With SG4, we obtain for Sc4TeSe3Cl4 (space group Fmm2, No. 42) (remark: doubtful: it includes the strain energy of another functional's geometry) a ΔH_mix relative to ScSeCl (Pmmn) and ScTeCl (Pmmn) of 9.597 meV/atom.